DFT results

## FeH3Na (P63/mmc), (11-20) surface plane, 10.0 Å film
HSE06 results
remark: doubtful: the run may have ended in a false, metastable or unconverged electronic or spin state
calculated electronic band gap: 0.0 eV

## P2-CoNaO2
HSE06 results
cell volume per atom: 9 Å3/atom

## γ-AlTi
PBEsol+SOC results
N(E) within ~0.4 eV of E_F: 0.908 states/eV per atom

## BaFe2Si2 (I4/mmm), (101) surface plane, 3.8 Å film
HISS results
workfunction: 4.7 eV

## TiTa2Ru4Al (P4/mmm), (110) surface, 6.6 Å film
r2SCAN+SOC results
N(E) within ~0.2 eV of E_F: 0.661 states/eV per atom

## BMn2Rh6 (Fm-3m), (111) surface plane, 13.4 Å film
HSE06 results
N(E) within ~0.2 eV of E_F: 0.436 states/eV per atom
spin polarization near the Fermi level: -0.14 %
maximum local spin moment: 4.542 Bohr magnetons

## L1₂-ordered AgPd3, (111) surface plane, 6.8 Å film
HSE06 results
workfunction: 5.1 eV

## Mg3S2Se (Cc)
HISS results
calculated lowest direct band-gap energy E_dir: 4.583 eV

## CN4Nb3Ti2 (P-6m2), neutral antisite N on the C sublattice, 40-atom cell, from the pure elements
HSE06 results
remark: doubtful: it includes the strain energy of another functional's geometry
formation energy E_f: -2.4 eV

## WSeTe (Pmmn), neutral Se vacancy, 24-atom cell, from the pure elements
MACE-MPA-0 (machine-learned potential) results
remark: doubtful: it includes the strain energy of another functional's geometry
formation energy E_f: 2.4 eV

## GaNb4Se2Te6 (Imm2), neutral antisite Nb on the Te sublattice (site 2 of 3), 26-atom cell, from the pure elements
r²SCAN results
formation energy E_f: 3.0 eV

## ordered Mg0.5Cd0.25Hg0.25Se (P3m1)
N12 results
remark: doubtful
mean high-frequency relative permittivity: 7.794
directionally averaged long-wavelength refractive index: 2.792

## AgAu4Pd4 (I4/mmm)
PET-MAD-S 1.6 (machine-learned potential) results
G_Hill: 35.05 GPa
VRH-averaged elastic modulus E: 96.71 GPa
elastic constant C11: 197.5 GPa
elastic constant C12: 92.11 GPa
elastic constant C13: 116.2 GPa
elastic constant C33: 163.7 GPa

## Co7Ge6Zr4 (Im-3m), Ca substitutional on Zr, 1 in 8
HSE06 results
remark: doubtful: the average over energy may be far from the value at the Fermi level itself, and can even change the other way
N(E) within ~0.4 eV of E_F: 0.134 states/eV per atom

## Mg2Pd3Sn (P-3m1), (10-10) surface plane, 7.8 Å film
HSE06 results
remark: doubtful: it includes the strain energy of another functional's geometry
specific surface energy: 1.1 J/m²

## ordered Sc0.2In0.8N, (100) thin film, about 7 Å thick ({310} on the underlying cubic axes), with Y for the outermost In
HSE12s results
calculated electronic band gap: 1.2 eV

## HgO (P3221), Cd substituting for Hg, 1 in 12
HSE06+D3 results
calculated largest spacing between adjacent energy levels near the Fermi level: 2.245 eV
calculated energy gap between occupied and unoccupied states: 2.245 eV
lab value: undoped HgO (Pnma): band gap 2.15 eV (300 K)

## Ga3La2NiPt4 (C222), Si substitutional on Ga (5-fold site), 1 in 9
rev-vdW-DF2 results
remark: doubtful: it includes the strain energy of another functional's geometry
ΔE_sub: -0.5 eV

## AsI6Li2Tl (R-3), (11-20) surface plane, 10.8 Å film
HSE06 results
specific surface energy: 0.1 J/m²

## Nb2TaMo3W3 (Cm)
r²SCAN results
mean separation ⟨d⟩ between tungsten and its 8 closest neighbors: 2.769 Å
mean separation ⟨d⟩ between molybdenum and its 8 closest neighbors: 2.765 Å

## Bi2Mg4N (I4/mmm), (100) surface plane, 6.5 Å film
GGA-PBEsol results
calculated electronic band gap: 0.0 eV

## Hg2In3Li3S2Se6 (P1)
GGA-PBEsol results
cell volume per atom: 26 Å3/atom

## W2Co (I4/mcm), (101) surface, 7.4 Å film
SevenNet-l3i5 (machine-learned potential) results
specific surface energy: 3.8 J/m²

## BiHO6Se2, neutral Se-site vacancy (site 1 of 2) in a sheet, 30-atom cell, from the pure elements
r²SCAN results
formation energy E_f: 3.5 eV

## HfO2 (P42/nmc), (100) surface, 8.9 Å film
GGA-PBEsol results
EA: 1.9 eV
lab value: HfO2 (phase not stated): electron affinity 2.5 eV

## FeB-type SiZr
SG4 results
remark: doubtful: it includes the strain energy of another functional's geometry
formation enthalpy: -1.1 eV atom⁻¹
lab value: formation enthalpy -37 kcal/mol (FeB type, 298 K)

## InGa4As5 (I-4m2), Te substituting for As (site 2 of 3), 1 in 15
r²SCAN results
calculated largest spacing between adjacent energy levels near the Fermi level: 0.469 eV
calculated energy gap between occupied and unoccupied states: 0.000 eV
lab value: Ga0.8In0.2As (alloy, F-43m): band gap 1.13 eV (film, 300 K, direct, epitaxial single crystal on (100) GaAs, n = 1e17 to 1e18 cm-3, electroreflectance)

## GeTe (P3m1), 2D slab, 3 layers
r2SCAN+rVV10 results
energy of cleavage: 0.3 J/m²

## Ba2CaO6Te, (110) thin film, about 12 Å thick, with S for the outermost O
HISS+SOC results
calculated lowest direct band-gap energy E_dir: 2.634 eV

## NZr2 (I41/amd), (001) surface plane, 4.8 Å film
r2SCAN+SOC results
workfunction: 2.9 eV

## AgHgRbSe2 (C2/m), Mg substitutional on Ag, 1 in 6
r2SCAN+rVV10 results
ΔE_sub: -1.6 eV

## BaBi2F12 (P-1)
rVV10 results
remark: without LO-TO splitting
highest phonon wavenumber at q = 0 (without LO–TO splitting): 553 cm-1